Simulation summary

Q: What does rev-vdW-DF2 give for the Zn(C2H5)(acac) adsorbate on Ir(111) (acac: acetylacetonate)?
A: The d(Zn_ads–Ir_surf), shortest is 2.50 angstrom, the d(C_ads–Ir_surf), shortest is 2.19 angstrom, the d(O_ads–Ir_surf), shortest is 2.10 angstrom, the Zn–C bond length in the adsorbate is 2.37 angstrom, the r_max(C–C), adsorbate-internal bonds is 1.52 angstrom and the d_max(Zn-O) within the adsorbate is 2.11 angstrom.